Simulation summary

compound; symmetry; functional; electron band mass [m_e]
TlHGeF6; P1, #1; r2SCAN; 0.82